Zr6RhAs2 (#189) was studied in DFT (r2SCAN), where its electrons per atom (filled shells, Zr 4d) equals 3.1, its band centre from the Fermi level (filled shells, Zr 4d) equals -1.85 eV, its electrons per atom (filled shells, Rh 4d) equals 8.2, its band centre from the Fermi level (filled shells, Rh 4d) equals -3.38 eV, its electrons per atom (filled shells, As 4s) equals 1.5 and its band centre from the Fermi level (filled shells, As 4s) equals -11.63 eV.
Within r²SCAN+U, PbFeGe3O7(OH)2·H2O (#11) is found to have an elastic constant (C44) of 42.2 GPa, an elastic constant (C55) of 44.5 GPa, an elastic constant (C66) of 45.1 GPa, an elastic constant (C15) of -4.6 GPa, an elastic constant (C25) of -6.0 GPa and an elastic constant (C35) of 7.9 GPa.
Within DFT (r2SCAN), Hf2Pd3Au3 (#155) is found to have a mean Bader basin volume (Hf) of 12.8 Å³, a mean Bader basin volume (Pd) of 17.5 Å³ and a mean Bader basin volume (Au) of 19.8 Å³.
Within hybrid DFT (HSE06), Ce3AmZr4O14 (#166) is found to have a sizes of the largest moments within atomic spheres (Am) of 5.42 μB and a sizes of the largest moments within atomic spheres (Ce) of 0.94 μB.